DFT results

MgYSn2 (space group I4/mmm) by GGA-PBEsol => formation energy from the elements -0.5 eV atom⁻¹
HfTi5NbN7 (space group Imm2) by PET-OMAD-S (machine-learned potential) => formation energy from the elements -1.8 eV atom⁻¹
Al5CoCu4 (space group C2/m) by HSE (remark: doubtful: it includes the strain energy of another functional's geometry) => formation energy from the elements -0.2 eV atom⁻¹
ordered Sr0.5Ca0.5PtAl3 (space group Amm2) by BLYP => formation energy from the elements -0.9 eV atom⁻¹
ordered Mg0.75Zn0.25HfN2 (space group C2) by SevenNet-0+D3(BJ) (machine-learned potential) => formation energy from the elements -1.3 eV atom⁻¹
CGe3Sn2 (space group P3m1) by r²SCAN => formation energy from the elements 0.4 eV atom⁻¹
SnGeTa2O6 (space group C2) by r²SCAN => formation energy from the elements -2.3 eV atom⁻¹
ordered Zn2S0.5Se0.5Po (space group I-42m) by DFT-LDA => formation energy from the elements -0.3 eV atom⁻¹